Simulation summary

* Ti4GaSnN2 (space group P-6m2, no. 187): r2SCAN meta-GGA Drude plasma frequency 3.95 eV, Fermi velocity vF (rms) 4.05 ×10⁵ m/s, ρλ 14.2 ×10⁻¹⁶ Ω m², ħω_p,min 2.84 eV, ωp,max 4.40 eV, ρ0λ along the best axis 12.2 ×10⁻¹⁶ Ω m²
* Rb3CeSc2Te6 (space group C2/m, no. 12): r²SCAN+rVV10 minimum scandium–tellurium bond distance d_min 2.98 Å, minimum cerium–tellurium bond distance d_min 3.17 Å, minimum rubidium–tellurium bond distance d_min 3.52 Å
* CsSnICl2 (space group P21/m, no. 11): r²SCAN+rVV10 shifted to the HSE06 gap zero-frequency electronic refractive index 2.05, electronic part of the relative permittivity (εel) 4.20, n(589 nm) 2.21, zero-frequency electronic birefringence Δn(0) 0.476, refractive-index anisotropy at 589 nm 0.753, direct absorption edge (α = 1 μm⁻¹) 3.11 eV
* ScIrGe (space group P4/nmm, no. 129): r2SCAN meta-GGA minimum iridium–germanium bond distance d_min 2.56 Å, minimum scandium–iridium bond distance d_min 2.83 Å
* TaFe5 (space group Cmmm, no. 65): r2SCAN meta-GGA on-site magnetic moment m_Ta -0.57 Bohr magnetons
* Sc6SnP2S3 (space group C2/m, no. 12): r2SCAN meta-GGA electronic density of states N(EF) with SO coupling 0.34 per eV per atom
* (NH4)2Mg3(HPO4)4·8H2O (space group P-1, no. 2): r²SCAN+rVV10 elastic modulus c45 -2.6 GPa, elastic modulus c46 -1.7 GPa, elastic modulus c56 1.6 GPa
* Co2MnSi (space group P4/mmm, no. 123): r2SCAN meta-GGA volume dependence of the magnetic moment, ∂ln m/∂ln V 0.31, bulk modulus under hydrostatic loading 231 GPa
* Sn3SbTe4 (space group I4/mmm): r²SCAN+rVV10 mean Bader charge on tin atoms 0.67 e, mean Bader charge on antimony atoms 0.31 e, mean Bader charge on tellurium atoms -0.58 e
* K3Dy2HoSe6 (space group C2/m, no. 12): r²SCAN+rVV10 (remark: 4f levels left out) distance to the convex hull 0.0 meV/atom, ρ 5.29 g/cm^3
* Cs(Cl2)(NO3)2 (space group P-1, no. 2): r2SCAN meta-GGA average QTAIM atomic volume of Cs 38.0 Å^3, average QTAIM atomic volume of N 5.7 Å^3, average QTAIM atomic volume of Cl 27.7 Å^3, average QTAIM atomic volume of O 16.8 Å^3
* Rb2NaTlCl6 (space group P21/c, no. 14): r²SCAN+rVV10 average QTAIM atomic volume of Rb 28.4 Å^3, average QTAIM atomic volume of Na 8.8 Å^3, average QTAIM atomic volume of Tl 17.3 Å^3, average QTAIM atomic volume of Cl 33.4 Å^3